Simulation summary

Formula  Symmetry  Case  Method  Remark  Result
a-In–Ga–Zn–O with cation ratio In:Ga:Zn = 1:4:1  -  In atom (bonded to 6 O; 3.63 Å from the defect) at an O vacancy holding one H (charge -1; as H on metal; the missing O was bonded to 1 In and 2 Ga; nearest metals Ga at 1.8 Å, Ga at 2.0 Å, In at 2.5 Å, Zn at 3.3 Å and Ga at 3.4 Å)  LAK on r2SCAN geometries  such values missed their lab check, which had only other elements; a learned potential made the glass; it may ionize in a larger cell; metals trap two of the electrons, and in HSE06 such forms are almost never as stable as charge +1  ¹¹⁵In C_Q 155 MHz
rhombohedral Bi2Te3  R-3m  Sn on Bi's site  r2SCAN+rVV10  -  Q_Bader(Sn), q = 0 0.71 e; Q_Bader(Sn), q = -1 0.65 e
baddeleyite-type HfO2  -  Nb_Hf–F_i, charge -2, spin 1, about C1 symmetry, nucleus: O with 2 Hf at 2.00 to 2.01 Å and 1 Nb at 2.09 Å, 2.09 Å from the atom with the most spin  PBEsol on HSE06 geometries  -  isotropic ¹⁷O hyperfine constant A_iso 3.65 MHz; axial component of the ¹⁷O hyperfine tensor, (A∥ − A_iso)/2 1.34 MHz; Voronoi atomic spin population ρ 0.068 electrons
diamond cubic Si  Fd-3m  Se on Si's site next to Te on Si's site, net spin 0 μB at charge +2 and 1 μB at charge +1  r²SCAN  this method missed its lab check  (2+/+) defect level above the top of the valence band 0.43 eV; (2+/+) defect level below the bottom of the conduction band 0.35 eV
Ge  Fd-3m  ordered alloy with S on 1 of 16 Ge sites, neutral Ge15S cell of symmetry F-43m, in shear on (111) along [11-2], other stresses relaxed  r²SCAN  -  shear stress (true) at 21% applied shear strain 3.72 GPa; shear stress (true) at 24.5% applied shear strain 4.08 GPa; shear stress (true) at 26.2% applied shear strain 4.19 GPa; shear stress (true) at 28% applied shear strain 4.23 GPa; shear stress (true) at 29.8% applied shear strain 4.14 GPa; shear stress (true) at 31.5% applied shear strain 4.02 GPa
amorphous gallium zinc oxide with an atomic Ga:Zn ratio of 2:1  -  Ga atom (bonded to 4 O at 1.82 to 1.88 Å) (the lower in coupling of 2 such), quenched structure 6, no defects  HSE06 on r2SCAN geometries  such values missed their lab check; a learned potential made the glass  gallium-71 quadrupolar coupling C_Q -7.2 MHz
a shorted capacitor of tetragonal (P4mm) KNbO3 (001) between Ni-ended NiAl(001) electrodes  -  16 cation planes thick, ending in NbO2 below and KO above, CsCl-type NiAl strained to fit the film, abrupt single-domain model, polarized toward the top interface  HSE06 band edges on the r2SCAN+rVV10 line-up  this method missed its lab check; sensitive to the k-mesh; carriers spilled into the film in r2SCAN+rVV10, so barriers and fields reflect a pinned band edge, not the interface  Schottky barrier for electrons ΦBn (P away from the contact) 0.14 eV; electron Schottky barrier height with polarization pointing toward the interface 0.00 eV; p-type SBH (polarization away from the interface) 2.77 eV; hole barrier height for polarization directed toward the interface 2.91 eV
monoclinic Ga2O3  -  point defect K_Ga, charge -2, on the Ga site with 6 O at 1.94 to 2.07 Å, atom: Ga with 4 O at 1.76 to 1.87 Å, 3.4 Å from the defect  r²SCAN  -  ground-state q_Bader(Ga) 1.91 e; Δq_Bader(Ga) relative to the pristine bulk 0.00 e
α-quartz SiO2  P3221  C on O's site next to interstitial Na, charge 0, spin 1/2, about C1 symmetry, nucleus: C with 3 Si at 1.82 to 1.85 Å, part of the defect and with the most spin  HSE  -  smallest-magnitude principal value of the ¹³C hyperfine tensor -5.63 MHz; ¹³C hyperfine principal value A2 (intermediate in magnitude) -5.82 MHz; largest-magnitude principal value of the ¹³C hyperfine tensor 200 MHz; core-polarization contribution to the ¹³C isotropic hyperfine coupling constant -78.0 MHz
gallium nitride GaN  -  Mn_Ga–H_i, charge 0, spin 5/2, about C3v symmetry, nucleus: Mn with 1 H at 1.90 Å and 4 N at 2.00 to 2.46 Å, part of the defect and with the most spin  r2SCAN on HSE06 geometries  transition-metal guests' couplings missed their lab check; the orbital term is left out, and may be large  ⁵⁵Mn isotropic hyperfine coupling constant 21.0 MHz; A_aniso(⁵⁵Mn) (A∥ = A_iso + 2A_aniso) -5.16 MHz
Si dangling bond (backed by three C) with N in place of the Si near the interface of SiO2 on the polar faces of 4H-SiC (model 3)  -  0.7 Å inside 4H-SiC from interface 1, SiO2/4H-SiC on the (0001) Si face  HISS  one site in one model; one charge is only metastable; the same calculation in HSE06 missed its lab check  thermodynamic transition level ε(-1/-2) relative to the 4H-SiC valence band maximum 3.87 eV
single Si vacancy in the near-interface region of SiO2 on (111)-oriented Si  -  d = 0.9 Å into Si from interface 1, site coordinated by 1 O and 3 Si atoms  r²SCAN  one site in one model; shallow levels aren't counted; includes a wider rearrangement of the stack; the carrier is trapped on other atoms nearby; its rebonding leaves an atom further out short of a bond; a broken-symmetry spin state  stable defect charge at EF − EV = 0, with EV that of Si 0.00 e
the gas-phase abstraction Ru(PhEt)(chd) + F → Ru(cyclo[C(CHCH3)CHCHCHCHCH])(chd) + HF  -  PhEt: ethylbenzene, chd: 1,3-cyclohexadiene  PW6B95-D3(BJ)//ωB97X-D3(BJ)  the same calculation in ωB97M-V missed its lab check on activation energies  enthalpy barrier at 298 K with respect to the free reactants on the doublet potential energy surface -179.1 kJ mol⁻¹
S on O's site near the interface of amorphous Al2O3 on monolayer MoS2  -  3.6 Å into the amorphous Al2O3 from interface 1, at a site bonded to 3 Al  r2SCAN+rVV10  one site in one model; shallow levels aren't counted; includes a wider rearrangement of the stack  charge state of lowest formation energy for EF at the MoS2 monolayer VBM 2 e; thermodynamically stable charge state q at EF = Ec of monolayer MoS2 0.00 e
interstitial H in amorphous In-Si-Zn oxide (In:Si:Zn = 3:1:2)  -  145-atom sample no. 6, Fermi level at the conduction band minimum, against ½H2  r²SCAN  a learned potential made the glass; not checked against measurements  E_form (q = +1, most stable site) -1.02 eV; formation energy at the most stable site in charge state -1 (hydride only at charge -1) 0.69 eV
bare rutile SnO2(110)  -  ordered monolayer of the sulfonic acid C6H6O3S (R-SO3H → RSO3* + H*, R = phenyl, H* on a surface anion), 2.33 molecules/nm², 1 per cell  rev-vdW-DF2  not checked against measurements; sensitive to the slab's thickness  reaction energy per molecule relative to the uncoated surface and gas-phase molecules (negative = favorable) -3.16 eV; area-normalised energy of reaction between the uncoated substrate and the vapour (negative when exothermic) -7.4 eV/nm²
interstitial Ru in amorphous GeO2  -  +1 charge state, Fermi level at the middle of the gap, averaged over supercells using the most stable site in each  r²SCAN  not checked against measurements; a learned potential made the glass  incorporation energy with respect to bulk Ru 2.11 eV; solution energy (atomic Ru reference) -4.16 eV
α-Al2O3(0001) (hydroxylated, bridging OH: 15.3 nm⁻²)  -  band of the rock of CH3 bonded to Si (mixed with the bend of OH bonded to two Al; the highest in wavenumber of 3 such; 3 modes per cell) at the reacting site before the step O-SiMe3* + AlMe3 → O-AlMe2* + SiMe4 (earlier: SiMe3(NMe2) binds at O-H and loses NMe2 as HNMe2), 1.4 nm² supercell  GGA-PBEsol  such values missed their lab check in r2SCAN+rVV10  intensity-weighted ⟨ν̃_harm⟩ 810 1/cm
fully strained Al0.25Ga0.75N on (0001) GaN  -  N atom (bonded to 1 H at 1.00 Å and 3 Ga at 1.95 Å; bonded to the added H; 1.2 Å into the Al0.25Ga0.75N from the interface at the Ga face (0001) of GaN) at interstitial H (charge +1; 0.2 Å into the Al0.25Ga0.75N from the interface at the Ga face (0001) of GaN) in a stack  r2SCAN ΔSCF on HSE06 geometries  atoms' shifts narrowly missed their lab check; one small model of the interface; the alloy is an ordered stand-in  N 1s BE shift vs. the same atom without the defect 1.26 eV
a-In–Ga–Zn–O with cation ratio In:Ga:Zn = 4:1:1  -  Zn atom (bonded to 4 O; 3.92 Å from the defect) at an O vacancy holding one H (charge +1; as H on metal; the missing O was bonded to 3 In; nearest metals In at 2.1 Å, In at 2.3 Å, In at 2.5 Å, In at 3.1 Å and In at 3.2 Å)  r²SCAN  such values missed their lab check; a learned potential made the glass  ⁶⁷Zn quadrupolar coupling constant C_Q 21.2 MHz; quadrupole asymmetry parameter η 0.61
clean W(110) surface  -  Cl atom (in Cl3W; bonded to W, and to W of the surface; one of 2 alike) of the adsorbed product of the step WCl4* → WCl3* + Cl* (earlier: WCl5 dissociates at its bond to Cl), surface coverage 0.88 nm⁻²  PBEsol ΔSCF on r2SCAN+rVV10 geometries  its lab check passed, but had no case like this; the product may have lower forms  Cl 2p3/2 BE (vs. EF, one-point calibration to experiment) 198.73 eV
a-InGaZnO4 cooled at a rate of 270 × 10¹² K/s  -  O atom (of a hydroxyl; neighbours Ga at 1.88 Å (which has 4 O), In at 2.24 Å (6 O), Zn at 2.25 Å (5 O); H at 1.001 Å; 1.0 Å from the defect) at interstitial H (charge +1; as a hydroxyl; nearest metals Ga at 2.3 Å, Ga at 2.7 Å, Zn at 2.7 Å, In at 2.8 Å and Zn at 3.0 Å), convolved with a 1 eV broadening function, energies calibrated on the observed peak of ZnO  LAK with a full core hole on r2SCAN geometries  such values missed their lab check; a learned potential made the glass  leading-edge position of the O K-edge XAS at σ_abs = 0.25 Mb 533.81 eV; E_centroid (O K-edge XAS, 528–548 eV) 539.58 eV; O K-edge XANES peak energy (peak 1 of 3) 535.9 eV; hν at the 2nd of 3 O K-edge absorption maxima 538.4 eV; photon energy at the 3rd of 3 O K-edge absorption maxima 541.5 eV
ScAl  Pm-3m  W migration by the vacancy mechanism, starting from W on Sc's site and a vacancy of Sc, whose lowest pair has W moved to Al's site, rich limits set by the pure elements or spontaneous vacancies, ignoring other compounds  optB86b-vdW on r2SCAN geometries  the same calculation in r2SCAN missed its lab check; diffusion in real samples may be far faster  Q with thermal equilibrium vacancies (Sc-rich limit) 2.42 eV; Q with thermal equilibrium vacancies (Al-rich limit) 1.46 eV
HF2⁻-induced Ge–Ge cleavage of Ge(GeH3)(OH)2-GeH3 in water (cluster model for Ge)  -  extra explicit waters: 4, etchant: 1 M, mechanism: associative  r2SCAN-D4/SMD//B3LYP-D4  this method missed its lab check  product-complex free energy at 25 °C, referenced to the free reactants 8.1 kJ mol⁻¹